Calculated properties

Ga-Zn-O in the amorphous phase (Ga:Zn at. ratio 1:1), O atom (neighbours Ga at 1.85 Å (which has 4 O), Ga at 1.86 Å (5 O), Ga at 1.96 Å (4 O); 2.92 Å from the defect) at an O vacancy (charge +1; the missing O was bonded to 2 Ga and 1 Zn; nearest metals Ga at 1.8 Å, Ga at 1.9 Å, Zn at 2.6 Å, Ga at 3.5 Å and Ga at 3.8 Å) by HSE06 on r2SCAN geometries (remark: a learned potential made the glass; this form is never the stable one in HSE06) → s contribution to the local spin moment in the PAW sphere 0.004 electrons, spin-up minus spin-down p occupancy of the atom's PAW sphere 0.048 electrons
cyclo[CH2CHCHCHCHCH]* → C6H6* + H* on Mo(321) by harmonic transition-state theory on rev-vdW-DF2 (remark: this method missed its lab check on barriers) → log10(k1/s⁻¹), forward step, T = 200 °C 12.0, log10(k1/s⁻¹), forward step, T = 300 °C 12.3, log10(k1/s⁻¹), forward step, T = 400 °C 12.5, log₁₀(k_−1/s⁻¹), reverse step, per site with θ = 1 for each reacting adsorbate, T = 300 °C 4.6
Ga-Zn-O in the amorphous phase (Ga:Zn at. ratio 1:2), O atom (bonded to 1 Ga and 3 Zn at 1.83 to 2.13 Å), quenched, defect-free, sample ID 2 by r2SCAN with semicore states (remark: such values missed their lab check; a learned potential made the glass) → ¹⁷O NMR quadrupolar coupling parameter C_Q 3.74 MHz
clean Ru(0001), reaction SiMe2Cl2 → C2H5Cl2Si* + H* (by C-H scission; SiMe2Cl2 = dichlorodimethylsilane), 1.01 nm² periodic slab, gas held at 10 Pa by transition-state theory on optB88-vdW//r2SCAN+rVV10 (remark: r2SCAN+rVV10 missed its lab check on sticking probabilities) → Arrhenius activation energy of the reaction from the adsorbed state at 250 °C 0.51 eV, log10 k_fwd (k_fwd in s⁻¹, adsorbed reactant) at 250 °C 7.1, decadic logarithm of the reverse reaction rate constant, k in s⁻¹, at 250 °C 3.9, decadic logarithm of the reaction probability per incident molecule at 250 °C -3.1
TaN(001)/a-HfO2/TaN(001) stack, O atom (bonded to 3 Hf at 1.99 to 2.52 Å; 4.1 Å into the amorphous HfO2 from the electrode's outer plane) in a stack by r2SCAN ΔSCF (remark: atoms' shifts narrowly missed their lab check; one small model of the interface; the shift's zero is unsure by a few tenths of an eV) → O 1s BE shift (reference: mean peak position in amorphous HfO2, 3–5.5 Å from the metal) -0.28 eV
a-Si3N4 surface bearing 4.3 NH2 groups and 4.3 NH groups per nm², reaction N-H* + HfCl4 → N-HfCl3* + HCl at a full inhibitor layer of acetylacetone (enol) (bound by Hacac + NH2* → C5H7O2* + NH3; 3.4 per nm²), less one molecule per cell,, 1.16 nm² periodic slab, gas held at 10 Pa by transition-state theory on ωB97M-V//r2SCAN+rVV10 (remark: not checked against measurements; from a constrained structure, not a true saddle; its edge-sharing tetrahedra may be unusually reactive; one patch of a glass that a learned potential made; the separated products may be too high; the slab has a lower form; with estimated vibrations) → log10 of the net rate per site in s⁻¹ at 150 °C, ignoring competing reactions -4.9, log10 of the net rate per site in s⁻¹ at 250 °C, ignoring competing reactions -1.0, log10 of the net rate per site in s⁻¹ at 350 °C, ignoring competing reactions -0.1
Ge:As (Fd-3m, 3.12 at.% substitutional, N_As = 1.4×10²¹ cm⁻³), neutral dopants in a periodic supercell, undoped r2SCAN lattice parameters, without SOC, CBM taken at L by LAK on r2SCAN geometries (remark: not checked against measurements) → VBM shift upon doping, with host-core alignment -0.114 eV, retained spectral weight at the valence band maximum (VBM) 98 %, VBM weight on As 2.5 %, EC(doped) − EC(undoped) with the host cores aligned -0.150 eV, band-unfolding weight of the CBM state 97 %, As contribution to the conduction band minimum 3.8 %
reaction Zr(CH3NCH2)(N(CH3)2)2(Cp)* → Zr(N(CH3)2)2(Cp)* + CH3NCH2* on Si-terminated ZrSi2(021) (axes c < a < b) by r2SCAN+rVV10//rev-vdW-DF2 (remark: this method puts whole depositions too far uphill) → reaction energy at infinite separation of the adsorbed species -0.60 eV
cubic InP in F-43m, (111)[11-2] shear with a fixed superimposed hydrostatic pressure of 4 GPa, other stresses relaxed to their hydrostatic values, stress and strain in excess of the hydrostatic preload by DFT-r2SCAN → enthalpy of deformation (21% strain in shear) 66.4 meV/atom, enthalpy of deformation (24.5% strain in shear) 85.9 meV/atom, enthalpy of deformation (28% strain in shear) 106.6 meV/atom, enthalpy of deformation (31.5% strain in shear) 128.1 meV/atom, enthalpy of deformation (35% strain in shear) 149.7 meV/atom, enthalpy of deformation (38.5% strain in shear) 171.1 meV/atom
intermediate in the gas-phase ligand-exchange reaction TiBr4 + AlH(CH3)2 → TiHBr3 + Al(CH3)2Br, in the singlet state, with the new bonds and those yet to be cleaved by ωB97X-D3(BJ) → r_Ti–Br (bond cleaved in the reaction) 2.50 Å, Ti-Br MBO (bond broken on reaction) 0.77, r_Al–H (bond cleaved in the reaction) 1.68 Å, Al-H MBO (bond broken on reaction) 0.41, distance between the Ti and H atoms that become bonded in the reaction 1.81 Å, MBO(Ti–H) for the bond formed during the reaction 0.51
exit-channel complex of the gas-phase RuF5 + AlCl3 → RuClF4 + AlCl2F ligand exchange, S = 3/2 by ωB97X-D3(BJ) (remark: spin-contaminated) → distance between the Al and F atoms that become bonded in the reaction 1.64 Å, MBO(Al–F) for the bond formed during the reaction 1.16
F on O's site in amorphous In-Ga-Zn oxide (In:Ga:Zn = 1:2:1), at an O site originally bonded to Ga at 1.95 Å, Ga at 1.98 Å, Zn at 2.03 Å, In at 2.16 Å by DFT-r2SCAN (remark: a learned potential made the glass; not checked against measurements; one site in one model; includes a lasting rearrangement of the glass) → reaction energy ΔE for V_O (charge 0) + ½F2 → filled site (charge +1) with EF at the conduction band minimum (negative if favourable) -4.79 eV, reaction energy ΔE for V_O (charge +2) + ½F2 → filled site (charge +1) with EF at the conduction band minimum (negative if favourable) -4.75 eV
monoclinic Rh2Ga9 in P21/c, r2SCAN-relaxed structure, b < a < c by LAK → ρ0λ from the directionally averaged conductivity in the constant-mean-free-path approximation 28.2 ×10⁻¹⁶ Ω m²
orthorhombic LuPd2Ge in Pnma, r2SCAN-relaxed structure, c < b < a by PBEsol + Boltzmann transport with a constant mean free path (remark: the same calculation in r2SCAN missed its lab check) → apparent carrier concentration from the magnitude of the mean Hall coefficient at 295 K 1.19 ×10²² cm⁻³, μ_Hall/ℓ (T = 295 K, MFP ℓ in nm) 1.66 cm2/V·s
O_i defect in amorphous In-Ga-Zn oxide, cation ratio In:Ga:Zn = 2:1:1, site geometry at q = 0: peroxide, O(1)–Ga 2.05 Å, O(1)–In 2.49, 2.60 Å, O(2)–In 2.15, 2.21 Å, EF = EC, ½O2 reference by DFT-r2SCAN (remark: a learned potential made the glass; not checked against measurements, and a related check on crystals missed; one site in one model) → charged-state formation energy (q = -2) -0.66 eV
reaction Ru(Me-amd)2* → Ru(Me-amd)* + Me-amd* on Ru/Si-terminated CsCl-type RuSi(110), Me-amd: N,N'-dimethylacetamidinate by harmonic transition-state theory on r2SCAN+rVV10//rev-vdW-DF2 (remark: the same calculation in rev-vdW-DF2 missed its lab check on barriers; the barrier may be far too high, as the path may not begin at the reactant's lowest pose) → log10(k1/s⁻¹), forward step, T = 200 °C 2.0, log10(k1/s⁻¹), forward step, T = 300 °C 4.2, log10(k1/s⁻¹), forward step, T = 400 °C 5.7, log₁₀(k_−1/s⁻¹), reverse step, per site with θ = 1 for each reacting adsorbate, T = 300 °C 8.3